First-principles data

- CdZn₇S₈ (cadmium zinc sulfide) (P3m1, No. 156), neutral S monovacancy (site 8 of 8), 48-atom host supercell: HSE06@PBE calculated widest gap near the Fermi level 2.447 eV, calculated gap between filled and empty levels 2.447 eV
- FeCoPt (P3m1), (11-20) surface, 4.0 Å film: DFT-PBEsol density of states within about 0.2 eV of the Fermi level 1.357 states/eV per atom, spin polarisation near the Fermi level -64.20 %, largest spin moment on one atom 2.939 μB
- L10 iron platinum (P4/mmm, No. 123), neutral Pt monovacancy, 32-atom host supercell: DFT-PBEsol mean outward shift of the defect site's first shell of neighbours -0.040 Å, largest shift of a host atom 0.060 Å
- CdZn₂S₃ (cadmium zinc sulfide) (I4̄m2, No. 119), As substitutional on S (next to 2 Cd and 2 Zn), sublattice concentration 1/15: DFT (LDA) (remark: doubtful: it includes the strain energy of another functional's geometry) substitution energy 2.7 eV
- 4H-Ag (P63/mmc): DFT-PBEsol density of states within about 0.2 eV of the Fermi level 0.269 states/eV per atom, mean Fermi velocity 13.66 10⁵ m/s
- rock-salt magnesium monoxide, (001)-oriented surface, 8.4 Å thick: PW91 surface energy 0.9 J/m²; vs experimental value: surface energy = 1.2 J/m² ((001) face, extrapolated to 0 K)
- Ga2AsSb (P3m1), (11-20) surface, 4.2 Å film: DFT-PBE mean distance to the nearest neighbour 2.487 Å, distance between the film's outermost nuclei 2.914 Å, shortest distance between two atoms 2.435 Å
- indium gallium zinc oxide (R3m, No. 160), (112̄0)-oriented surface, 4.9 Å thick: DFT (LDA) calculated band gap 1.2 eV; vs experimental value: bulk InGaZnO4 (phase not stated): band gap = 3.4 eV
- SnGe₂SiO₈ (P1̄, No. 2): DFT-PBEsol volume 10 Å³ per atom
- Ba2ZnO3 (C2/c), (001) surface, 18.7 Å film: HSE06@PBE electron affinity 1.4 eV
- Cd₂HgF₆ (cadmium mercury fluoride) (Immm, No. 71): DFT-PBEsol (remark: without LO-TO splitting) highest zone-center phonon 371 cm⁻¹
- GeSi₄C (Imm2, No. 44): DFT-PBEsol (remark: doubtful) density of states within about 0.2 eV of the Fermi level 0.079 states/eV per atom